Q: What does transition-state theory on rev-vdW-DF2//r2SCAN+rVV10 give for the reaction O-H* + RuCp2 → O-Ru(C5H5)* + CpH (RuCp2 = bis(cyclopentadienyl)ruthenium) on amorphous SiO2 surface with an OH density of 4.1 nm⁻² (1.45 nm² slab cell, gas phase at 10 Pa) (remark: not checked against measurements; includes a surface proton's move; one patch of a glass that a learned potential made; the reference surface relaxed to a lower form; the slab has a lower form)?
A: The Arrhenius activation energy for product desorption into the gas phase at 250 °C is 0.91 eV and the log10 of the desorption rate constant of the gaseous product in s⁻¹ at 250 °C is 9.2.